| Crystal | Case | Method | Remark | Result |
|---|---|---|---|---|
| beryllium interstitial in amorphous Mo₂C | atom relaxed after insertion at the largest voids, unweighted mean over sites | PBEsol on r2SCAN geometries | the same calculation in r2SCAN missed its lab check; a learned potential made the glass; single hops understate the barrier to diffusion | barrier of the easiest single hop 1.47 eV; solution energy at the easiest hop's saddle (against bulk Be) 1.18 eV |
| boron interstitial in amorphous Ti₃₈B₂₅N₃₇ | atom relaxed after insertion at the largest voids, unweighted mean over sites | PBEsol on r2SCAN geometries | the same calculation in r2SCAN missed its lab check; a learned potential made the glass; single hops understate the barrier to diffusion | barrier of the easiest single hop 1.11 eV; solution energy at the easiest hop's saddle (against bulk B) 1.24 eV |
| vanadium interstitial in amorphous Ru₇₂B₂₈ | atom relaxed after insertion at the largest voids, unweighted mean over sites | RPBE on r2SCAN geometries | the same calculation in r2SCAN missed its lab check; a learned potential made the glass; single hops understate the barrier to diffusion | barrier of the easiest single hop 1.57 eV |
| an extra Ag atom in amorphous ZrB2 | relaxed from the largest voids, mean over sites | r²SCAN | this method missed its lab check; a learned potential made the glass; single hops understate the barrier to diffusion | barrier of the easiest single hop 2.77 eV; solution energy at the easiest hop's saddle (against bulk Ag) 4.04 eV |